First-principles data

Formula	System	Method	Remark	Reaction barrier measured from the adsorbed reactant [eV]	Ea,app (from the gas-phase reactant) [eV]
cleavage of SiH3Cl* into SiH2Cl* + H* on a tetragonal MoSi2(112) slab terminated by Si and pre-covered by 1.8 C6H6 per nm²	cell cross-section 1.65 nm^2	optB88-vdW//rev-vdW-DF2	the same calculation in rev-vdW-DF2 missed its lab check on clean surfaces' barriers; DFT didn't follow the whole path	0.43	-0.10